First-principles data

According to PBEsol, Sn2MgS2Se in Immm (at the lattice parameters of MgPb2S2Se) has a lowest optical-branch frequency at the BZ center (negative for an imaginary mode) of -73.16 cm⁻¹. According to r2SCAN, ordered Sn0.5Ge0.5S2 in I-4 (biaxial ε_∥ = +3%, (100) plane) has a lowest optical-branch frequency at the BZ center (negative for an imaginary mode) of 78.07 cm⁻¹. At the HSE06 level, InZnSc2 in Fm-3m shows a lowest optical-branch frequency at the BZ center (negative for an imaginary mode) of 132.6 cm⁻¹. At the PBEsol level, Ga2TiIn in P4/mmm shows a lowest optical-branch frequency at the BZ center (negative for an imaginary mode) of 109.2 cm⁻¹.